Simulation summary

| formula | space group | system | functional | remark | result |
|---|---|---|---|---|---|
| AlPSiS | P3m1, #156 | - | PET-OMat-S+D3(BJ) (machine-learned potential) | - | bulk elastic modulus 42 GPa |
| CuInCl4 | I-4 | - | r²SCAN | - | calculated energy band gap 1.51 eV |
| Ti2ZnPb | P4/mmm, #123 | - | MS-B86bl | - | mean density of states in a window of roughly ±0.2 eV centred on E_F 0.710 states/eV per atom; avg. Fermi velocity v_F 3.851 10⁵ m/s |
| HfAgCu | I4mm, #107 | - | BEEF-vdW | - | C13 99.34 GPa; C33 158.3 GPa; C44 55.55 GPa; Poisson's ratio from the Hill-averaged bulk and shear moduli 0.390 |
| BiAsSe3 | R3m | at 3 GPa | r2SCAN+D3(BJ) | - | lowest zone-center optical phonon frequency (negative if imaginary) 48.51 cm^-1 |
| Ba4PbO5 | I4, #79 | - | HSE | - | crystallographic density D_x 6.758 g/cc; average nearest-neighbor distance 2.580 Å; cell parameter a 8.579 Å; unit-cell edge length c 5.586 Å; ⟨d_NN⟩ (Ba site, 6-fold coordination) 2.749 Å |
| SrSnS2 | Cm | - | LDA | - | ΔE_f -1.43 eV/atom |
| YNiSb | P6_3/mmc, #194 | - | LDA | - | calculated energy band gap 0.00 eV |
| SrW2Si2C | P4/mmm | - | SOGGA11 | - | ΔE_f -0.26 eV/atom |
| TiSi3C4 | P-4m2, #115 | at a pressure of 4 GPa | GGA-PBEsol | - | calculated smallest valence-to-conduction band gap at the same k-point 1.255 eV |
| WMoS3Se | P3m1 | - | r2SCAN+D3(BJ) | - | lowest zone-center optical phonon frequency (negative if imaginary) 28.81 cm^-1 |
| Mg2LaAg2 | I4/mmm, #139 | - | SCAN+rVV10 | - | mean atomic volume 23.2 Å3/atom |
| RbPbIrH6 | P3m1, #156 | - | RPA@r2SCAN | - | ΔE_f -0.09 eV/atom |
| Bi2TeS3 | P1, #1 | - | HSE | - | calculated energy band gap 1.08 eV |
| CsKZrF6 | P312, #149 | - | r²SCAN | without LO-TO splitting | ω_max(Γ) 566 cm^-1 |
| HfCdNAs | R-3m, #166 | - | TM | doubtful: it includes the strain energy of another functional's geometry | ΔE_f -0.77 eV/atom |
| NbCoSi | F-43m | on the lattice of VCoSi | AM05 | - | maximum site-projected spin moment 0.000 μ_B |
| Hg3MgSe2Te2 | R3m, #160 | - | HSE12 | - | effective mass of electrons 0.04 m_e |
| FePSe | Pmn21 | - | r²SCAN | without LO-TO splitting | ω_max(Γ) 409 cm^-1 |
| L12 CrNi3 | Pm-3m, #221 | - | LDA | - | mean density of states in a window of roughly ±0.4 eV centred on E_F 1.262 states/eV per atom; spin polarisation in the vicinity of the Fermi level 64.47 %; maximum site-projected spin moment 1.894 μ_B |
| Ba2InGa3 | Cm, #8 | - | PET-OMat-S (machine-learned potential) | - | bulk elastic modulus 33 GPa |
| CGeSi4 | Imm2, #44 | - | GGA-PBEsol | - | ΔE_f 0.25 eV/atom |
| HfSnSe2Te2 | C2/m, #12 | (100) biaxial strain, ε = +2% | rVV10 | - | mean density of states in a window of roughly ±0.2 eV centred on E_F 0.455 states/eV per atom; energy relative to the unstrained structure 4.525 meV/atom; average of the two in-plane principal stresses (tension taken as positive) 1.218 GPa |
| Pb3Sn2HgTe6 | C2/m | - | GGA-PBEsol | without LO-TO splitting | ω_max(Γ) 112 cm^-1 |
| Zn2HgTe3 | I2_12_12_1, #24 | - | r²SCAN | - | average distance from Hg to its 4 nearest neighbors 2.857 Å |
| InAl3P4 | P-4m2, #115 | at a pressure of 1 GPa | evGW0@r2SCAN | - | calculated energy band gap 2.35 eV |
| NaCl-type BaO | - | - | HSE | - | mean atomic volume 21.2 Å3/atom |
| NiIr2 | P-3m1, #164 | using the RuIr2 cell parameters | HSE | - | calculated energy band gap 0.00 eV |
| Y2TiNiCu2Al3 | Amm2, #38 | - | HSE | - | mean density of states in a window of roughly ±0.2 eV centred on E_F 0.613 states/eV per atom |
| Si3Ge7 | R3m, #160 | (0001) biaxial strain, ε = -1% | Tersoff (force field) | - | energy relative to the unstrained structure 2.687 meV/atom; average of the two in-plane principal stresses (tension taken as positive) -2.003 GPa |
| Cu2CoCrO4 | C2/m | - | GGA-PBEsol | - | magnetic moment 0.00 Bohr magnetons per atom |
| Hf4TiS6Se4 | P3m1, #156 | +1% [1-100] uniaxial strain | HSE06+D3(BJ) | - | mean atomic volume 21.7 Å3/atom |